* bcc wolfram, migration of the Ga_W–V_W pair, path: the lowest for long-range travel: DFT (PBEsol) (remark: this method missed its lab check) energy barrier to migration with the cell volume changed hydrostatically by -1.5% 2.024 eV, energy barrier to migration with the cell volume changed hydrostatically by +1.5% 2.017 eV, E_m at -2% biaxial (110) in-plane strain, most favourable orientation 1.936 eV, E_m at +2% biaxial (110) in-plane strain, most favourable orientation 1.916 eV, activation energy for migration in the most favorable orientation, uniaxially stressed along [100] to -1% strain 2.007 eV, activation energy for migration in the most favorable orientation, uniaxially stressed along [100] to +1% strain 2.001 eV
* α-aluminum(III) oxide, migration of the S_O–V_O pair, path: the lowest for long-range travel within one plane, charge 0: r2SCAN meta-GGA (remark: a rival form or path lies close; a doubtful electronic state; not checked against measurements) energy barrier to migration with the cell volume changed hydrostatically by -1.5% 4.904 eV, energy barrier to migration with the cell volume changed hydrostatically by +1.5% 4.678 eV, migration energy at -2% biaxial strain in the (001) plane 5.074 eV, migration energy at +2% biaxial strain in the (001) plane 4.432 eV, activation energy for migration in the most favorable orientation, uniaxially stressed along [100] to -1% strain 4.859 eV, activation energy for migration in the most favorable orientation, uniaxially stressed along [100] to +1% strain 4.742 eV
* metallic silver [Fm3̄m], migration of the Nb_Ag–V_Ag pair, path: the lowest for long-range travel: DFT (PBEsol) (remark: a rival form or path lies close; this method missed its lab check) energy barrier to migration with the cell volume changed hydrostatically by -1.5% 1.118 eV, energy barrier to migration with the cell volume changed hydrostatically by +1.5% 1.079 eV, E_m at -2% biaxial (111) in-plane strain, most favourable orientation 1.113 eV, E_m at +2% biaxial (111) in-plane strain, most favourable orientation 1.035 eV, activation energy for migration in the most favorable orientation, uniaxially stressed along [100] to -1% strain 1.066 eV, activation energy for migration in the most favorable orientation, uniaxially stressed along [100] to +1% strain 1.028 eV
* zincite (zinc monoxide), interstitial nickel (Niᵢ) diffusion, path: the lowest for long-range travel within one plane, charge +2: r2SCAN meta-GGA (remark: a rival form or path lies close; the supercell may bias an open shell's anisotropy; not checked against measurements) energy barrier to migration with the cell volume changed hydrostatically by -1.5% 1.231 eV, energy barrier to migration with the cell volume changed hydrostatically by +1.5% 1.062 eV, migration energy at -2% biaxial strain in the (001) plane 1.219 eV, migration energy at +2% biaxial strain in the (001) plane 1.057 eV, activation energy for migration in the most favorable orientation, uniaxially stressed along [100] to -1% strain 1.137 eV, activation energy for migration in the most favorable orientation, uniaxially stressed along [100] to +1% strain 1.123 eV
* WC-type tantalum(III) nitride, migration of the Cr_Ta–V_Ta pair, path: the lowest for long-range travel within one plane: DFT (PBEsol) (remark: a rival form or path lies close; a doubtful electronic state; not checked against measurements) energy barrier to migration with the cell volume changed hydrostatically by -1.5% 3.448 eV, energy barrier to migration with the cell volume changed hydrostatically by +1.5% 3.235 eV, migration energy at -2% biaxial strain in the (001) plane 3.566 eV, activation energy for migration in the most favorable orientation, uniaxially stressed along [100] to -1% strain 3.287 eV, activation energy for migration in the most favorable orientation, uniaxially stressed along [100] to +1% strain 3.259 eV
* cubic Y2O3 [Ia-3], Zn migration by the interstitial mechanism, path: the lowest for long-range travel, charge +2: r2SCAN meta-GGA (remark: not checked against measurements) energy barrier to migration with the cell volume changed hydrostatically by -1.5% 0.736 eV, energy barrier to migration with the cell volume changed hydrostatically by +1.5% 0.827 eV, E_m at -2% biaxial (001) in-plane strain, most favourable orientation 0.649 eV, E_m at +2% biaxial (001) in-plane strain, most favourable orientation 0.720 eV, activation energy for migration in the most favorable orientation, uniaxially stressed along [110] to -1% strain 0.729 eV, activation energy for migration in the most favorable orientation, uniaxially stressed along [110] to +1% strain 0.771 eV
* 3C-carborundum [F4̄3m], migration of the S_Si–V_Si pair, path: the lowest for long-range travel, charge 0: r2SCAN meta-GGA (remark: a rival form or path lies close; not checked against measurements) energy barrier to migration with the cell volume changed hydrostatically by -1.5% 4.636 eV, energy barrier to migration with the cell volume changed hydrostatically by +1.5% 4.583 eV, E_m at -2% biaxial (001) in-plane strain, most favourable orientation 4.230 eV, E_m at +2% biaxial (001) in-plane strain, most favourable orientation 4.378 eV, activation energy for migration in the most favorable orientation, uniaxially stressed along [110] to -1% strain 4.483 eV, activation energy for migration in the most favorable orientation, uniaxially stressed along [110] to +1% strain 4.555 eV
* zinc blende gallium monophosphide, interstitial zinc (Znᵢ) diffusion, path: the lowest for long-range travel, charge +2: r2SCAN meta-GGA (remark: not checked against measurements) energy barrier to migration with the cell volume changed hydrostatically by -1.5% 0.627 eV, energy barrier to migration with the cell volume changed hydrostatically by +1.5% 0.637 eV, E_m at -2% biaxial (001) in-plane strain, most favourable orientation 0.621 eV, E_m at +2% biaxial (001) in-plane strain, most favourable orientation 0.628 eV, activation energy for migration in the most favorable orientation, uniaxially stressed along [110] to -1% strain 0.619 eV, activation energy for migration in the most favorable orientation, uniaxially stressed along [110] to +1% strain 0.624 eV
* c-boron monoarsenide, interstitial chlorine (Clᵢ) diffusion, path: the lowest for long-range travel, charge -1: r2SCAN meta-GGA (remark: not checked against measurements) energy barrier to migration with the cell volume changed hydrostatically by -1.5% 1.567 eV, energy barrier to migration with the cell volume changed hydrostatically by +1.5% 1.597 eV, E_m at -2% biaxial (001) in-plane strain, most favourable orientation 1.437 eV, E_m at +2% biaxial (001) in-plane strain, most favourable orientation 1.569 eV, activation energy for migration in the most favorable orientation, uniaxially stressed along [110] to -1% strain 1.575 eV, activation energy for migration in the most favorable orientation, uniaxially stressed along [110] to +1% strain 1.684 eV